DFT results

At the r²SCAN with half a core hole level, an O atom (of a hydroxyl; neighbours In at 2.14 Å (which has 6 O), In at 2.17 Å (5 O); H at 0.967 Å; 0.97 Å from the defect) at interstitial H (charge +1; as a hydroxyl; nearest metals In at 2.6 Å, In at 2.7 Å, Ga at 3.0 Å, Ga at 3.1 Å and Zn at 3.1 Å) in low-density amorphous InGaZnO4 (5.24 g/cm³) (remark: such values missed their lab check; a learned potential made the glass) shows a shift of the onset of the O K-edge absorption (relative to the same atom without the defect) of 2.25 eV and a shift of the centroid of the O K-edge absorption (relative to the same atom without the defect) of 1.19 eV.